Q: What does r²SCAN+rVV10 give for Cs3AlBi2 (P21/c) (temperature: 300)?
A: The largest principal value of the r2SCAN BTE lattice thermal conductivity tensor at 300 K is 0.26 W/(m·K), the lattice contribution to the thermal conductivity at 300 K (directional average, single isotope per element, r2SCAN + BTE) is 0.22 W/(m·K), the r2SCAN BTE 4ph share of heat-carrying phonon scattering at T = 300 K is 13.7 %, the r2SCAN BTE mean free path Λ_50 at 50% thermal conductivity accumulation at 300 K is 10.1 nm, the phononic thermal conductivity κ_ph parallel to the crystallographic a axis at 300 K from the BTE at the r2SCAN level is 0.25 W/(m·K) and the b-axis lattice thermal conductivity at 300 K from the Boltzmann transport equation with r2SCAN is 0.20 W/(m·K).

Task: estimate the r2SCAN result for VS (P63/mmc) (temperature: 300) (remark: without scattering by spins).
Answer: largest principal value of the r2SCAN BTE lattice thermal conductivity tensor at 300 K 26.65 W/(m·K), lattice contribution to the thermal conductivity at 300 K (directional average, single isotope per element, r2SCAN + BTE) 23.05 W/(m·K), phononic thermal conductivity κ_ph parallel to the crystallographic a axis at 300 K from the BTE at the r2SCAN level 21.10 W/(m·K), b-axis lattice thermal conductivity at 300 K from the Boltzmann transport equation with r2SCAN 21.10 W/(m·K) and lattice thermal conductivity along the c axis at 300 K (BTE, r2SCAN) 26.65 W/(m·K)

Task: estimate the r2SCAN result for CeHfO6Sb (P-31c) (temperature: 300) (remark: without scattering by spins).
Answer: largest principal value of the r2SCAN BTE lattice thermal conductivity tensor at 300 K 7.48 W/(m·K), lattice contribution to the thermal conductivity at 300 K (directional average, single isotope per element, r2SCAN + BTE) 6.66 W/(m·K), phononic thermal conductivity κ_ph parallel to the crystallographic a axis at 300 K from the BTE at the r2SCAN level 7.48 W/(m·K), b-axis lattice thermal conductivity at 300 K from the Boltzmann transport equation with r2SCAN 7.48 W/(m·K) and lattice thermal conductivity along the c axis at 300 K (BTE, r2SCAN) 4.95 W/(m·K)

Task: estimate the r²SCAN+rVV10 result for Cs2GeMgTe4 (I-42m).
Answer: largest principal value of the r2SCAN BTE lattice thermal conductivity tensor at 300 K 1.69 W/(m·K)

Q: What does r2SCAN give for the cesium copper sulfide CsCu3S2 (P-3m1) (temperature: 300)?
A: The largest principal value of the r2SCAN BTE lattice thermal conductivity tensor at 300 K is 1.56 W/(m·K), the lattice contribution to the thermal conductivity at 300 K (directional average, single isotope per element, r2SCAN + BTE) is 1.42 W/(m·K), the r2SCAN BTE 4ph share of heat-carrying phonon scattering at T = 300 K is 18.3 %, the r2SCAN BTE mean free path Λ_50 at 50% thermal conductivity accumulation at 300 K is 8.2 nm, the phononic thermal conductivity κ_ph parallel to the crystallographic a axis at 300 K from the BTE at the r2SCAN level is 1.56 W/(m·K) and the b-axis lattice thermal conductivity at 300 K from the Boltzmann transport equation with r2SCAN is 1.56 W/(m·K).

Task: estimate the r²SCAN+rVV10 result for chalcopyrite BCuSe2 (temperature: 300).
Answer: largest principal value of the r2SCAN BTE lattice thermal conductivity tensor at 300 K 8.46 W/(m·K), lattice contribution to the thermal conductivity at 300 K (directional average, single isotope per element, r2SCAN + BTE) 8.27 W/(m·K), r2SCAN BTE 4ph share of heat-carrying phonon scattering at T = 300 K 6.8 %, r2SCAN BTE mean free path Λ_50 at 50% thermal conductivity accumulation at 300 K 105.7 nm, phononic thermal conductivity κ_ph parallel to the crystallographic a axis at 300 K from the BTE at the r2SCAN level 7.72 W/(m·K) and b-axis lattice thermal conductivity at 300 K from the Boltzmann transport equation with r2SCAN 7.72 W/(m·K)

Task: estimate the r2SCAN result for Ag2ZnPtO4 (P-31m) (temperature: 300, grain: 50).
Answer: largest principal value of the r2SCAN BTE lattice thermal conductivity tensor at 300 K 10.28 W/(m·K), lattice contribution to the thermal conductivity at 300 K (directional average, single isotope per element, r2SCAN + BTE) 10.03 W/(m·K), r2SCAN BTE 4ph share of heat-carrying phonon scattering at T = 300 K 17.7 %, r2SCAN BTE mean free path Λ_50 at 50% thermal conductivity accumulation at 300 K 93.4 nm, phononic thermal conductivity κ_ph parallel to the crystallographic a axis at 300 K from the BTE at the r2SCAN level 9.73 W/(m·K) and b-axis lattice thermal conductivity at 300 K from the Boltzmann transport equation with r2SCAN 9.73 W/(m·K)

Task: estimate the r2SCAN result for the lanthanum copper tungsten oxide LaCuW2O8 (P-1).
Answer: largest principal value of the r2SCAN BTE lattice thermal conductivity tensor at 300 K 1.97 W/(m·K) and lattice heat conductivity over linear thermal expansivity (λ_lat/α) at 300 K with the r2SCAN functional 0.33 MW/m

Task: estimate the r2SCAN result for ZnSnP2O7 (P-1).
Answer: largest principal value of the r2SCAN BTE lattice thermal conductivity tensor at 300 K 2.11 W/(m·K)

Task: estimate the r2SCAN result for the beryllium palladium selenide BePdSe2 (P4_2/mmc) (temperature: 300).
Answer: largest principal value of the r2SCAN BTE lattice thermal conductivity tensor at 300 K 38.23 W/(m·K), lattice contribution to the thermal conductivity at 300 K (directional average, single isotope per element, r2SCAN + BTE) 35.22 W/(m·K), r2SCAN BTE 4ph share of heat-carrying phonon scattering at T = 300 K 7.3 %, r2SCAN BTE mean free path Λ_50 at 50% thermal conductivity accumulation at 300 K 94.5 nm, phononic thermal conductivity κ_ph parallel to the crystallographic a axis at 300 K from the BTE at the r2SCAN level 38.23 W/(m·K) and b-axis lattice thermal conductivity at 300 K from the Boltzmann transport equation with r2SCAN 38.23 W/(m·K)

Q: What does r2SCAN give for Cs4ZnGa2SnTe8 (Cc) (temperature: 300)?
A: The largest principal value of the r2SCAN BTE lattice thermal conductivity tensor at 300 K is 0.30 W/(m·K), the lattice contribution to the thermal conductivity at 300 K (directional average, single isotope per element, r2SCAN + BTE) is 0.25 W/(m·K), the r2SCAN BTE 4ph share of heat-carrying phonon scattering at T = 300 K is 21.6 %, the r2SCAN BTE mean free path Λ_50 at 50% thermal conductivity accumulation at 300 K is 13.5 nm, the phononic thermal conductivity κ_ph parallel to the crystallographic a axis at 300 K from the BTE at the r2SCAN level is 0.30 W/(m·K) and the b-axis lattice thermal conductivity at 300 K from the Boltzmann transport equation with r2SCAN is 0.29 W/(m·K).

Q: What does r2SCAN give for Cu3VTe4 (copper vanadium telluride) (P-43m) (temperature: 300)?
A: The largest principal value of the r2SCAN BTE lattice thermal conductivity tensor at 300 K is 6.45 W/(m·K), the lattice contribution to the thermal conductivity at 300 K (directional average, single isotope per element, r2SCAN + BTE) is 6.59 W/(m·K), the r2SCAN BTE 4ph share of heat-carrying phonon scattering at T = 300 K is 12.1 %, the r2SCAN BTE mean free path Λ_50 at 50% thermal conductivity accumulation at 300 K is 101.3 nm, the phononic thermal conductivity κ_ph parallel to the crystallographic a axis at 300 K from the BTE at the r2SCAN level is 6.45 W/(m·K) and the b-axis lattice thermal conductivity at 300 K from the Boltzmann transport equation with r2SCAN is 6.45 W/(m·K).

Task: estimate the r2SCAN result for Cu3In9Se14 (P1) (temperature: 300).
Answer: largest principal value of the r2SCAN BTE lattice thermal conductivity tensor at 300 K 1.61 W/(m·K), lattice contribution to the thermal conductivity at 300 K (directional average, single isotope per element, r2SCAN + BTE) 1.50 W/(m·K), r2SCAN BTE 4ph share of heat-carrying phonon scattering at T = 300 K 9.4 %, r2SCAN BTE mean free path Λ_50 at 50% thermal conductivity accumulation at 300 K 115.2 nm, phononic thermal conductivity κ_ph parallel to the crystallographic a axis at 300 K from the BTE at the r2SCAN level 1.41 W/(m·K) and b-axis lattice thermal conductivity at 300 K from the Boltzmann transport equation with r2SCAN 1.55 W/(m·K)

Q: What does r²SCAN+rVV10 give for Ge5SeTe4 (R3m) (temperature: 300)?
A: The largest principal value of the r2SCAN BTE lattice thermal conductivity tensor at 300 K is 2.47 W/(m·K), the lattice contribution to the thermal conductivity at 300 K (directional average, single isotope per element, r2SCAN + BTE) is 2.07 W/(m·K), the r2SCAN BTE 4ph share of heat-carrying phonon scattering at T = 300 K is 12.5 %, the r2SCAN BTE mean free path Λ_50 at 50% thermal conductivity accumulation at 300 K is 9.1 nm, the phononic thermal conductivity κ_ph parallel to the crystallographic a axis at 300 K from the BTE at the r2SCAN level is 2.47 W/(m·K) and the b-axis lattice thermal conductivity at 300 K from the Boltzmann transport equation with r2SCAN is 2.47 W/(m·K).

Q: What does r²SCAN+rVV10 give for AlAuCuGaTe4 (I-4) (temperature: 300)?
A: The largest principal value of the r2SCAN BTE lattice thermal conductivity tensor at 300 K is 1.83 W/(m·K), the lattice contribution to the thermal conductivity at 300 K (directional average, single isotope per element, r2SCAN + BTE) is 1.65 W/(m·K), the r2SCAN BTE 4ph share of heat-carrying phonon scattering at T = 300 K is 23.6 %, the r2SCAN BTE mean free path Λ_50 at 50% thermal conductivity accumulation at 300 K is 38.0 nm, the phononic thermal conductivity κ_ph parallel to the crystallographic a axis at 300 K from the BTE at the r2SCAN level is 1.83 W/(m·K) and the b-axis lattice thermal conductivity at 300 K from the Boltzmann transport equation with r2SCAN is 1.83 W/(m·K).

Q: What does r²SCAN+rVV10 give for the thallium indium telluride TlIn3Te5 (R32) (temperature: 300)?
A: The largest principal value of the r2SCAN BTE lattice thermal conductivity tensor at 300 K is 0.50 W/(m·K), the lattice contribution to the thermal conductivity at 300 K (directional average, single isotope per element, r2SCAN + BTE) is 0.41 W/(m·K), the r2SCAN BTE 4ph share of heat-carrying phonon scattering at T = 300 K is 12.1 %, the r2SCAN BTE mean free path Λ_50 at 50% thermal conductivity accumulation at 300 K is 45.2 nm, the phononic thermal conductivity κ_ph parallel to the crystallographic a axis at 300 K from the BTE at the r2SCAN level is 0.36 W/(m·K) and the b-axis lattice thermal conductivity at 300 K from the Boltzmann transport equation with r2SCAN is 0.36 W/(m·K).

Task: estimate the r2SCAN result for thortveitite-type indium disilicate (temperature: 300).
Answer: largest principal value of the r2SCAN BTE lattice thermal conductivity tensor at 300 K 10.83 W/(m·K), lattice contribution to the thermal conductivity at 300 K (directional average, single isotope per element, r2SCAN + BTE) 9.28 W/(m·K), r2SCAN BTE 4ph share of heat-carrying phonon scattering at T = 300 K 11.6 %, r2SCAN BTE mean free path Λ_50 at 50% thermal conductivity accumulation at 300 K 57.7 nm, phononic thermal conductivity κ_ph parallel to the crystallographic a axis at 300 K from the BTE at the r2SCAN level 8.99 W/(m·K) and b-axis lattice thermal conductivity at 300 K from the Boltzmann transport equation with r2SCAN 8.00 W/(m·K)

Q: What does r²SCAN+rVV10 give for Ga4GeIn4SiTe8 (P-4) (temperature: 300)?
A: The largest principal value of the r2SCAN BTE lattice thermal conductivity tensor at 300 K is 3.49 W/(m·K), the lattice contribution to the thermal conductivity at 300 K (directional average, single isotope per element, r2SCAN + BTE) is 3.41 W/(m·K), the r2SCAN BTE 4ph share of heat-carrying phonon scattering at T = 300 K is 8.0 %, the r2SCAN BTE mean free path Λ_50 at 50% thermal conductivity accumulation at 300 K is 136.3 nm, the phononic thermal conductivity κ_ph parallel to the crystallographic a axis at 300 K from the BTE at the r2SCAN level is 3.49 W/(m·K) and the b-axis lattice thermal conductivity at 300 K from the Boltzmann transport equation with r2SCAN is 3.49 W/(m·K).

Q: What does r2SCAN give for the gold indium oxide Au3InO6 (C2/m)?
A: The largest principal value of the r2SCAN BTE lattice thermal conductivity tensor at 300 K is 3.31 W/(m·K).

Q: What does r2SCAN give for InPSZn (R3m)?
A: The largest principal value of the r2SCAN BTE lattice thermal conductivity tensor at 300 K is 15.17 W/(m·K).

Task: estimate the r2SCAN result for the mercury cadmium telluride HgCdTe2 (P3m1).
Answer: largest principal value of the r2SCAN BTE lattice thermal conductivity tensor at 300 K 1.19 W/(m·K), lattice contribution to the thermal conductivity at 300 K (directional average, single isotope per element, r2SCAN + BTE) 1.16 W/(m·K), r2SCAN BTE 4ph share of heat-carrying phonon scattering at T = 300 K 41.0 %, r2SCAN BTE mean free path Λ_50 at 50% thermal conductivity accumulation at 300 K 21.8 nm, phononic thermal conductivity κ_ph parallel to the crystallographic a axis at 300 K from the BTE at the r2SCAN level 1.19 W/(m·K) and b-axis lattice thermal conductivity at 300 K from the Boltzmann transport equation with r2SCAN 1.19 W/(m·K)

Q: What does r2SCAN give for GeO8Sn3 (Cmmm) (temperature: 300)?
A: The largest principal value of the r2SCAN BTE lattice thermal conductivity tensor at 300 K is 36.33 W/(m·K), the lattice contribution to the thermal conductivity at 300 K (directional average, single isotope per element, r2SCAN + BTE) is 31.27 W/(m·K), the r2SCAN BTE 4ph share of heat-carrying phonon scattering at T = 300 K is 3.7 %, the r2SCAN BTE mean free path Λ_50 at 50% thermal conductivity accumulation at 300 K is 71.3 nm, the phononic thermal conductivity κ_ph parallel to the crystallographic a axis at 300 K from the BTE at the r2SCAN level is 28.85 W/(m·K) and the b-axis lattice thermal conductivity at 300 K from the Boltzmann transport equation with r2SCAN is 24.77 W/(m·K).

Task: estimate the r2SCAN result for the beryllium gallium oxide BeGa2O4 (I-42d) (temperature: 300).
Answer: largest principal value of the r2SCAN BTE lattice thermal conductivity tensor at 300 K 25.65 W/(m·K), lattice contribution to the thermal conductivity at 300 K (directional average, single isotope per element, r2SCAN + BTE) 24.99 W/(m·K), r2SCAN BTE 4ph share of heat-carrying phonon scattering at T = 300 K 3.1 %, r2SCAN BTE mean free path Λ_50 at 50% thermal conductivity accumulation at 300 K 91.4 nm, phononic thermal conductivity κ_ph parallel to the crystallographic a axis at 300 K from the BTE at the r2SCAN level 23.99 W/(m·K) and b-axis lattice thermal conductivity at 300 K from the Boltzmann transport equation with r2SCAN 23.99 W/(m·K)

Task: estimate the r2SCAN result for FO4Tm3 (C2/c) (temperature: 300).
Answer: largest principal value of the r2SCAN BTE lattice thermal conductivity tensor at 300 K 6.87 W/(m·K), lattice contribution to the thermal conductivity at 300 K (directional average, single isotope per element, r2SCAN + BTE) 6.71 W/(m·K), r2SCAN BTE 4ph share of heat-carrying phonon scattering at T = 300 K 3.4 %, r2SCAN BTE mean free path Λ_50 at 50% thermal conductivity accumulation at 300 K 103.4 nm, phononic thermal conductivity κ_ph parallel to the crystallographic a axis at 300 K from the BTE at the r2SCAN level 6.80 W/(m·K) and b-axis lattice thermal conductivity at 300 K from the Boltzmann transport equation with r2SCAN 6.69 W/(m·K)